DFT results

Compound & Symmetry & Functional & Result \\
\hline
MnSn$_3$Se$_4$ & Cmmm & r2SCAN+rVV10 & largest spin magnetic moment in an atom-centered sphere 4.44 μ_B \\
SrGeRuO$_5$ & C2/c & r²SCAN & largest spin magnetic moment in an atom-centered sphere 0.83 μ_B; relative energy of the lowest-lying non-altermagnetic spin structure (lowest altermagnet taken as zero) -1.5 meV per magnetic atom \\